Computed values

With revPBE, we obtain for the (001) surface plane of NbTi2N3 (I4/mmm, No. 139) (12.9-Å-thick slab) a work function of 3.00 eV.
With GGA-PBEsol, we obtain for a (001) film of CrB (about 7 Å thick, with W for the outermost Cr) (remark: doubtful) a work function of 4.22 eV.
Calculations on an As atom occupying a Te lattice site (As_Te) (next to 3 Bi and 3 Sn) in a sheet of BiSnSbTe4 (sublattice concentration 1/16) with PW91 (remark: doubtful) yield a work function of 4.92 eV.
Calculations on the (010) surface plane of NbScSiGe (Pmc21, No. 26) (15.5-Å-thick slab) with GGA-PBE yield a work function of 4.07 eV.
With GGA-PBEsol, we obtain for the (010) surface of orthorhombic InS (Pnnm) (10.7 Å film) a work function of 4.35 eV.
Calculations on the (11-20) surface plane of LaSrGe4 (P6/mmm, No. 191) (8.7-Å-thick slab) with LDA yield a work function of 3.71 eV.
Calculations on the (100) surface plane of SnCuAg2 (Pmn21, No. 31) (4.7-Å-thick slab) with GGA-PBE yield a work function of 4.41 eV.
With PBE+D3(BJ), we obtain for the (010) surface plane of AlBNP (Cm, No. 8) (4.6-Å-thick slab) a work function of 4.32 eV.
With LDA, we obtain for the (11-20) surface plane of Na6SbBi (P-6m2, No. 187) (8.0-Å-thick slab) a work function of 3.75 eV.
Calculations on the (010) surface plane of RuAs4 (P21/c, No. 14) (5.1-Å-thick slab) with r²SCAN yield a work function of 4.67 eV.
Calculations on the (11-20) surface plane of V2ZrCN2 (P3m1, No. 156) (7.6-Å-thick slab) with r²SCAN yield a work function of 3.30 eV.
With GGA-PBEsol, we obtain for a (110)-oriented slab of ZnLiN (approximately 10 Å thick, with Cu on the outermost Li sites) a work function of 4.38 eV.